| Formula | Symmetry | Functional | 400–700 nm absorption cross section per volume of a sphere in water in the small-particle limit [μm²/μm³] | 700–1350 nm absorption cross section per volume of a sphere in water in the small-particle limit [μm²/μm³] |
|---|---|---|---|---|
| Ba2SrIn2 | C2/m | r²SCAN | 25 | 7.0 |